Calculations on Ag₅Cu (P4/mmm) with r²SCAN yield a resistivity from phonons at 300 K (in the basal plane) of 2.262 μΩ cm, a resistivity from phonons at 300 K (along c) of 2.287 μΩ cm, an electron-phonon coupling constant λ of 0.163 and an electrons' mean free path at 300 K of 39.57 nm. Calculations on Ca₃AuAl₃Si₂ (P-62m) with GGA-PBEsol (remark: doubtful) yield a resistivity from phonons at 300 K (in the basal plane) of 76.52 μΩ cm, a resistivity from phonons at 300 K (along c) of 77.04 μΩ cm, an electron-phonon coupling constant λ of 0.279 and an electrons' mean free path at 300 K of 18.46 nm.